Computed values

Within r²SCAN, Al3 Ge2 Ir8 Li3 Sn3 Ta8(0001) surface in R3m, rhombohedral (remark: may be polar) is found to have a surface energy γ of 2.0 J/m^2. Ba2 In2 O6 Sr1(10-1) surface in C2/m, monoclinic was studied in r²SCAN, where its surface energy γ equals 0.7 J/m^2. The (012) surface of Rb2AgVSe4 in Fddd was studied in r2SCAN+rVV10 (remark: perhaps lowered by a distortion), where its surface energy γ equals 0.1 J/m^2. Within r²SCAN, Al2 Fe3(010) surface in Pmmm, orthorhombic is found to have a surface energy γ of 2.1 J/m^2. The (103) surface of K4Cu2Te2S in I-42m was studied in r²SCAN (remark: perhaps lowered by a distortion), where its surface energy γ equals 0.2 J/m^2. The (201) surface of Th2Ni2Bi in P4/mbm (no spin) was studied in r²SCAN, where its surface energy γ equals 1.0 J/m^2. Li2 Mo3 Se4(011) surface in P1, triclinic was studied in r²SCAN, where its surface energy γ equals 0.5 J/m^2. Within r2SCAN+rVV10, F6 Ga1 Y1(01-12) surface in R-3, rhombohedral (differently terminated) is found to have a surface energy γ of 0.9 J/m^2.